compound  functional  remark  segregation energy referenced to the solute's lowest-energy site in bulk Rh (negative values favor segregation) [eV]
Sn diffusion along the Σ3 (112)[1-10] symmetric tilt grain boundary in fcc Rh  GGA-PBEsol  the same calculation in r2SCAN missed its lab check  -0.37